beta-SiC, Ni_C defect, neutral, 1e20 defects/cm³; HSE06 (partly with r2SCAN force constants) + T-matrix and Boltzmann transport (remark: the same calculation in r2SCAN missed its lab check; from a small supercell, whose images affect the defect strongly); mean phonon-defect scattering rate from the mass change alone (2 THz): 0.20 ns⁻¹; mean phonon-defect scattering rate from the mass change alone (3 THz): 1.3 ns⁻¹; mean phonon-defect scattering rate from the mass change alone (4 THz): 5.4 ns⁻¹; mean phonon-defect scattering rate from the mass change alone (6 THz): 75 ns⁻¹; mean phonon-defect scattering rate from the mass change alone (8 THz): 120 ns⁻¹; mean phonon-defect scattering rate from the mass change alone (12 THz): 47 ns⁻¹